ferroelectric orthorhombic hafnium oxide, silicon–carbon complex (SiHf–CO), S = 1/2 center of charge +1 and roughly C1 symmetry, on the O site coordinated by 4 Hf at 2.18 Å on average by PBEsol on HSE06 geometries (remark: the electron may be partly the host's own) => total net spin on carbon atoms 0.66 electrons, total net spin on hafnium atoms 0.07 electrons, total net spin on oxygen atoms 0.25 electrons, total net spin on silicon atoms 0.02 electrons
4H-silicon carbide [P63mc], magnesium–carbon complex (MgSi–CSi), 4H polytype, charge state -1, S = 1/2, both on quasi-cubic Si sites, approximately C1 symmetry by r2SCAN on HSE06 geometries => total net spin on carbon atoms 0.91 electrons, total net spin on magnesium atoms 0.06 electrons, total net spin on silicon atoms 0.03 electrons